DFT results

- a-InGaZnO4 cooled at a rate of 3 × 10¹² K/s, 96 O atoms, undefected host, quenched structure no. 8: r2SCAN (remark: not checked against measurements; a learned potential made the glass) mean initial-state O 1s binding-energy shift (of the 4 bonded to 2 In and 1 Zn, relative to the mean of all) -0.43 eV, mean initial-state O 1s binding-energy shift (of the 6 bonded to 2 In and 2 Zn, relative to the mean of all) -0.03 eV, mean initial-state O 1s binding-energy shift (of the 5 bonded to 3 In and 1 Ga, relative to the mean of all) 0.28 eV, mean initial-state O 1s binding-energy shift (of the 4 bonded to 3 In and 1 Zn, relative to the mean of all) -0.01 eV, mean initial-state O 1s binding-energy shift (of the 7 bonded to 1 In and 2 Ga, relative to the mean of all) -0.09 eV, mean initial-state O 1s binding-energy shift (of the 5 bonded to 1 In, 2 Ga and 1 Zn, relative to the mean of all) 0.34 eV